{"formula": "tetragonal TiNbO4", "sg": "I-4m2, tetragonal", "xc": "DFT-PBEsol", "density of states within about 0.2 eV of the Fermi level [states/eV per atom]": 0.612, "spin polarisation near the Fermi level [%]": 67.88, "largest spin moment on one atom [μB]": 0.344}